The (100) facet of AuAsO4 in I-4 (film thickness 6.0 Å) was studied in LDA (remark: doubtful: it includes the strain energy of another functional's geometry), where its E_surf equals 0.44 J m⁻².